DFT results

Formula	Case	Functional	Remark	Result
the reaction Ru(Me-amd)2(CO)2* → Ru(Me-amd)2(CO)* + CO* on Ru(10-15) precovered with 5.9 Si per nm²	1.69 nm² cell, Me-amd: N,N'-dimethylacetamidinate	harmonic transition-state theory on RPBE//rev-vdW-DF2	no saddle, as the path falls straight to the products; may be too fast, as any rise to the separated fragments isn't counted	log10 of the reactive sticking coefficient at 300 °C -13.4
the reaction Si2H6* → 2 SiH3* on Mo(321) precovered with 3.6 N(CH3)2 per nm²	1.11 nm² cell	harmonic transition-state theory on r²SCAN+rVV10//rev-vdW-DF2	the same calculation in rev-vdW-DF2 missed its lab check on clean surfaces' barriers; the layer rearranges into a higher form than its reference, and a lower one may exist; getting through the layer probably has a higher barrier; only an estimate, as no saddle converged	log10 of the reactive uptake coefficient at 300 °C, excluding site blocking by the layer -0.1
step HCOOH* → HCO* + OH* on the (211) surface of iridium precovered with 1.6 (Cp) per nm²	in-plane cell area 1.82 nm²	harmonic transition-state theory on rev-vdW-DF2	this method missed its lab check on clean surfaces' barriers; any barrier to entering the layer is left out	log10 of the reactive uptake coefficient at 300 °C, excluding site blocking by the layer -0.1
reaction Al(CH3)2Cl* → Al(CH3)2* + Cl* on Al-terminated θ-CuAl2(001) precovered with 8.2 Cl per nm²	in-plane cell area 1.46 nm²	harmonic transition-state theory on RPBE//rev-vdW-DF2	the surface itself rearranges; the layer rearranges into a higher form than its reference, and a lower one may exist; only an estimate, as no saddle converged; may be too fast, as any rise to the separated fragments isn't counted	log10 of the reactive uptake coefficient at 300 °C, excluding site blocking by the layer -32.5
elementary step Nb(CH₃)₃Cl₂* ⟶ Nb(CH₃)₂Cl₂* + CH₃* on NbSi₂(101̄2) (Si termination) precovered with 6.5 CH₃/nm²	in-plane cell area 1.53 nm²	harmonic transition-state theory on optB88-vdW//rev-vdW-DF2	the same calculation in rev-vdW-DF2 missed its lab check on clean surfaces' barriers; the barrier may be far too high, as the path may not begin at the reactant's lowest pose; the saddle has no imaginary mode on a rigid slab; the surface itself rearranges; the layer rearranges into a higher form than its reference, and a lower one may exist; may include a further rebuilding of the surface; may be too fast, as any rise to the separated fragments isn't counted	log10 of the reactive uptake coefficient at 300 °C, excluding site blocking by the layer -19.3
the reaction SiH2I2* → SiHI2* + H* on Si-terminated tetragonal WSi2(112) precovered with 9.6 CO per nm²	1.24 nm² cell	harmonic transition-state theory on RPBE//rev-vdW-DF2	the layer has a lower arrangement that the search missed; the surface itself rearranges; counts from the reactant's rearranged layer; the search may have missed a lower arrangement of the layer; may include a further rebuilding of the surface; the layer is metastable; only an estimate, as no saddle converged	log10 of the reactive uptake coefficient at 300 °C, excluding site blocking by the layer -27.0
bond scission step Al(CH₃)₂Cl* → Al(CH₃)₂* + Cl* on the Al/Co-terminated (110) facet of CoAl decorated with Al adatoms at 14.3 nm⁻²	in-plane cell area 0.91 nm²	harmonic transition-state theory on r²SCAN+rVV10//rev-vdW-DF2	the same calculation in rev-vdW-DF2 missed its lab check on clean surfaces' barriers; the slab's lower magnetic state isn't used; further bonds break past the saddle	log10 of the reactive sticking coefficient at 300 °C 0.0
cleavage of adsorbed SiH₃N(CH₃)₂ to adsorbed SiH₂N(CH₃)₂ plus adsorbed H on Ru/Si-terminated CsCl-type RuSi(110) precovered to 4.1 N(CH₃)₂ per nm²	in-plane cell area 0.97 nm²	harmonic transition-state theory on optB88-vdW//rev-vdW-DF2	the same calculation in rev-vdW-DF2 missed its lab check on clean surfaces' barriers; the surface itself rearranges; the layer rearranges into a higher form than its reference, and a lower one may exist; an earlier saddle may be higher; may be too fast, as any rise to the separated fragments isn't counted	log10 of the reactive uptake coefficient at 300 °C, excluding site blocking by the layer 0.0
decomposition of SiH₂Cl₂* to SiH₂Cl* + Cl* on Ni/Si-terminated NiSi(111) preloaded with 6.9 Cl/nm²	in-plane cell area 1.16 nm²	harmonic transition-state theory on RPBE//rev-vdW-DF2	-	log10 of the reactive uptake coefficient at 300 °C, excluding site blocking by the layer -26.2
the reaction MoH2Cp2* → MoH2(Cp)* + (Cp)* on Si-terminated tetragonal MoSi2(112) precovered with 3.6 N(CH3)2 per nm²	1.65 nm² cell	harmonic transition-state theory on RPBE//rev-vdW-DF2	a lower path may have been missed; DFT didn't follow the whole path; may be too fast, as any rise to the separated fragments isn't counted	log10 of the reactive uptake coefficient at 300 °C, excluding site blocking by the layer -39.3
TiF₄(ads) → TiF₃(ads) + F(ads) on TiSi₂(111) (C54 phase, Si termination, Cl precoverage 10.3 nm⁻²)	in-plane cell area 1.36 nm²	harmonic transition-state theory on optB88-vdW//rev-vdW-DF2	the same calculation in rev-vdW-DF2 missed its lab check on clean surfaces' barriers; the surface itself rearranges; counts from the reactant's rearranged layer; the top may be too high, as its layer is in a higher form than the reactant's; may include a further rebuilding of the surface; a lower path, on which other bonds change too, may exist; only an estimate, as no saddle converged; may be too fast, as any rise to the separated fragments isn't counted	log10 of the reactive uptake coefficient at 300 °C, excluding site blocking by the layer -23.1
reaction Ru(dmbd)(CO)3* → Ru(CH3C(CH2)C(CH2)CH2)(CO)3* + H* on Al-terminated RuAl(100) precovered with 22.3 Ru per nm²	1.61 nm² cell, dmbd: 2,3-dimethylbutadiene	harmonic transition-state theory on rev-vdW-DF2	this method missed its lab check on clean surfaces' barriers; the search may have missed a lower arrangement of the layer; may be too fast, as any rise to the separated fragments isn't counted	log10 of the reactive sticking coefficient at 300 °C 0.0